| formula | system | functional | remark | result |
|---|---|---|---|---|
| amorphous Al2O3 film surface with an areal OH density of 7.2/nm² | inhibitor layer of ethanol (bound by EtOH + OH* → C2H5O* + H2O), 1.11 nm² supercell | r²SCAN+rVV10 | this method missed its lab check on layers' densities and losses; one patch of a glass that a learned potential made; the slab has a lower form | saturation coverage (until sites run out or further molecules gain over 0.6 eV less than the first) 5.4 molecules per nm² |
| bare Mo(110) | inhibitor layer of chlorotrimethylsilane (bound by SiMe3Cl → SiC3H9* + Cl*), 1.54 nm² cell | r²SCAN+rVV10 | this method missed its lab check on layers' densities and losses; its electronic state is in doubt | saturation coverage (until sites run out or further molecules gain over 0.7 eV less than the first) 2.0 molecules per nm² |
| amorphous HfO2 film surface with an areal OH density of 6.7/nm² | inhibitor layer of hexafluoroacetylacetone (enol) (bound by Hhfac + OH* → C5HO2F6* + H2O), 1.19 nm² supercell | optB88-vdW//r²SCAN+rVV10 | r2SCAN+rVV10 missed its lab check on layers' densities and losses; one patch of a glass that a learned potential made | saturation coverage (until sites run out or further molecules gain over 0.6 eV less than the first) 2.5 molecules per nm² |
| amorphous TiO2 film surface with an areal OH density of 4.1/nm² | inhibitor layer of butanethiol (bound by BuSH + OH* → C4H9S* + H2O), 1.46 nm² supercell | HSE06-D3(BJ)//r²SCAN+rVV10 | r2SCAN+rVV10 missed its lab check on layers' densities and losses; one patch of a glass that a learned potential made; the full layer is unfavourable at 200 °C and 100 Pa | saturation coverage (until sites run out or further molecules gain over 0.6 eV less than the first) 2.7 molecules per nm² |
| W native oxide, modeled as a-WO3 with 4.1 OH/nm² | inhibitor layer of butylphosphonic acid (bound by BuPO3H2 + OH* → PC4H10O3* + H2O), 1.46 nm² supercell | r²SCAN+rVV10 | this method missed its lab check on layers' densities and losses; one more molecule would fit; one patch of a glass that a learned potential made | saturation coverage (until sites run out or further molecules gain over 0.6 eV less than the first) 1.4 molecules per nm² |
| clean Cu(111) surface | inhibitor layer of ethanethiol (bound by EtSH → C2H5S* + ½ H2), 1.48 nm² supercell | rev-vdW-DF2//r²SCAN+rVV10 | r2SCAN+rVV10 missed its lab check on layers' densities and losses | saturation coverage (until sites run out or further molecules gain over 1.0 eV less than the first) 6.1 molecules per nm² |
| amorphous Si3N4 with 4.3 NH2 and 4.3 NH per nm² | inhibitor layer of isopropanol (bound by iPrOH → C3H7O* + H*, opening a bond of the surface), 1.16 nm² cell | HSE06-D3(BJ)//r²SCAN+rVV10 | r2SCAN+rVV10 missed its lab check on layers' densities and losses; one more molecule would fit; one patch of a glass that a learned potential made; sensitive to the site; the slab has a lower form; this layer may not form | saturation coverage (until sites run out or further molecules gain over 0.8 eV less than the first) 1.7 molecules per nm² |
| clean W(110) surface | inhibitor layer of butylsilane (bound by SiH3(nBu) → SiC4H11* + ½ H2), 1.48 nm² supercell | r²SCAN+rVV10 | this method missed its lab check on layers' densities and losses; a denser layer of further products may form | saturation coverage (until sites run out or further molecules gain over 2.0 eV less than the first) 4.7 molecules per nm² |
| methylated amorphous SiO2 as a model for SiOCH, with 2.8 Si–CH3 nm⁻² and 1.4 OH nm⁻² | inhibitor layer of butyltrihydroxysilane (bound by Si(nBu)(OH)3 → SiC4H11O3* + H*, opening a bond of the surface), 1.45 nm² supercell | HSE06-D3(BJ)//r²SCAN+rVV10 | r2SCAN+rVV10 missed its lab check on layers' densities and losses; one patch of a glass that a learned potential made; the slab may have a lower form | saturation coverage (until sites run out or further molecules gain over 0.5 eV less than the first) 2.8 molecules per nm² |
| TiN(111) + 1 ML O (next-layer N sites) + 1/3 ML H (on O) | inhibitor layer of bis(dimethylamino)dimethylsilane (bound by SiMe2(NMe2)2 + H* → SiC4H12N* + C2H7N), 1.62 nm² supercell | r²SCAN+rVV10 | this method missed its lab check on layers' densities and losses; sensitive to the site; some protons have moved; this layer may not form | saturation coverage (until sites run out or further molecules gain over 1.3 eV less than the first) 1.8 molecules per nm² |
| amorphous Ta2O5 film surface with an areal OH density of 4.7/nm² | inhibitor layer of acetylacetone (enol) (bound by Hacac + OH* → C5H7O2* + H2O), 1.27 nm² supercell | HSE06-D3(BJ)//r²SCAN+rVV10 | r2SCAN+rVV10 missed its lab check on layers' densities and losses; one patch of a glass that a learned potential made; the slab has a lower form | saturation coverage (until sites run out or further molecules gain over 1.0 eV less than the first) 3.1 molecules per nm² |
| bare Ru(0001) | inhibitor layer of bis(dimethylamino)dimethylsilane (bound by SiMe2(NMe2)2 → SiC6H17N2* + ½ H2), 1.57 nm² cell | RPBE//r²SCAN+rVV10 | r2SCAN+rVV10 missed its lab check on layers' densities and losses | saturation coverage (until sites run out or further molecules gain over 1.5 eV less than the first) 1.9 molecules per nm² |